{"formula": "SiOₓ glass (x = 1.5, simulated as Si44O66)", "case": "one NH3 molecule, at one cell's bottleneck, in a ring of 10 Si and 4 O atoms, centred 1.7 Å from the nearest atom of the undisturbed glass, closest contact H to O 1.98 Å", "xc": "r2SCAN on r2SCAN+rVV10 geometries", "remark": "not checked against measurements; the glass is a bond-switching model; for the intact gas, which may also react with the glass; a lower path may be missing", "barrier to permeation (highest point of the easiest path through the glass, relative to the free gas) [eV]": 0.80, "barrier to diffusion (highest point of the easiest path through the glass, relative to the lowest site) [eV]": 1.26}
{"formula": "amorphous GeSe2", "case": "one CO2 molecule, at one cell's bottleneck, centred 2.42 Å from the nearest atom of the undisturbed glass, closest contact O to Se 2.83 Å", "xc": "r2SCAN on r2SCAN+rVV10 geometries", "remark": "not checked against measurements; a learned potential made the glass", "barrier to permeation (highest point of the easiest path through the glass, relative to the free gas) [eV]": 1.07, "barrier to diffusion (highest point of the easiest path through the glass, relative to the lowest site) [eV]": 1.04}
{"formula": "SiN:H (Si-rich, amorphous, H content 13 at.%, model Si52N56H16)", "case": "one Ar atom", "xc": "r2SCAN+rVV10", "remark": "not checked against measurements; the glass is a bond-switching model", "barrier to permeation (highest point of the easiest path through the glass, relative to the free gas, median over 5 cells) [eV]": 5.41, "barrier to permeation with zero-point energy (highest point of the easiest path through the glass, relative to the free gas, median over 5 cells) [eV]": 5.45, "barrier to diffusion (highest point of the easiest path through the glass, relative to the lowest site, median over 5 cells) [eV]": 5.09, "barrier to diffusion with zero-point energy (highest point of the easiest path through the glass, relative to the lowest site, median over 5 cells) [eV]": 5.11}
{"formula": "HfAl2O5 in the amorphous state", "case": "one Ne atom, at one cell's bottleneck, in a ring of 2 Al, 2 Hf and 4 O atoms, centred 1.65 Å from the nearest atom of the undisturbed glass, closest contact Ne to Al 2.15 Å", "xc": "r2SCAN on r2SCAN+rVV10 geometries", "remark": "not checked against measurements; a learned potential made the glass", "barrier to permeation (highest point of the easiest path through the glass, relative to the free gas) [eV]": 3.13, "barrier to diffusion (highest point of the easiest path through the glass, relative to the lowest site) [eV]": 2.47}
{"formula": "SiOₓ glass (x = 1.75, simulated as Si40O70)", "case": "one He atom, at one cell's bottleneck, in a ring of 7 Si and 6 O atoms, centred 2.45 Å from the nearest atom of the undisturbed glass, closest contact He to O 2.52 Å", "xc": "r2SCAN+rVV10", "remark": "not checked against measurements; the glass is a bond-switching model", "barrier to permeation (highest point of the easiest path through the glass, relative to the free gas) [eV]": 0.06, "barrier to diffusion (highest point of the easiest path through the glass, relative to the lowest site) [eV]": 0.10, "zero-point correction to the barrier to permeation [eV]": 0.03}
{"formula": "amorphous TiSi2O6", "case": "one Cl2 molecule, at one cell's bottleneck, in a ring of 4 Ti, 5 Si and 9 O atoms, centred 1.96 Å from the nearest atom of the undisturbed glass, closest contact Cl to O 2.65 Å", "xc": "r2SCAN on r2SCAN+rVV10 geometries", "remark": "not checked against measurements; a learned potential made the glass; for the intact gas, which may also react with the glass", "barrier to permeation (highest point of the easiest path through the glass, relative to the free gas) [eV]": 2.28, "barrier to diffusion (highest point of the easiest path through the glass, relative to the lowest site) [eV]": 2.38}
{"formula": "ZrSiO4 in the amorphous state", "case": "one triplet O2 molecule, at one cell's bottleneck, in a ring of 2 Zr, 3 Si and 5 O atoms, centred 1.89 Å from the nearest atom of the undisturbed glass, closest contact O to O 2.21 Å", "xc": "r2SCAN on r2SCAN+rVV10 geometries", "remark": "not checked against measurements; a learned potential made the glass; the search can miss sites where the gas takes an electron or reacts", "barrier to permeation (highest point of the easiest path through the glass, relative to the free gas) [eV]": 2.38, "barrier to diffusion (highest point of the easiest path through the glass, relative to the lowest site) [eV]": 1.93}
{"formula": "amorphous Ga2O3", "case": "one Kr atom, at one cell's bottleneck, in a ring of 6 Ga and 6 O atoms, centred 1.23 Å from the nearest atom of the undisturbed glass, closest contact Kr to O 2.53 Å", "xc": "rev-vdW-DF2 on r2SCAN+rVV10 geometries", "remark": "not checked against measurements; a learned potential made the glass; bonds of the glass change; a lower path may be missing", "barrier to permeation (highest point of the easiest path through the glass, relative to the free gas) [eV]": 5.70, "barrier to diffusion (highest point of the easiest path through the glass, relative to the lowest site) [eV]": 3.99}
{"formula": "Na2Si2O5 in the amorphous state", "case": "one Ar atom, at one cell's bottleneck, in a ring of 4 Na, 3 Si and 7 O atoms, centred 0.98 Å from the nearest atom of the undisturbed glass, closest contact Ar to O 2.71 Å", "xc": "r2SCAN+rVV10", "remark": "not checked against measurements; a learned potential made the glass; bonds of the glass change", "barrier to permeation (highest point of the easiest path through the glass, relative to the free gas) [eV]": 1.61, "barrier to diffusion (highest point of the easiest path through the glass, relative to the lowest site) [eV]": 1.58, "zero-point correction to the barrier to permeation [eV]": 0.02}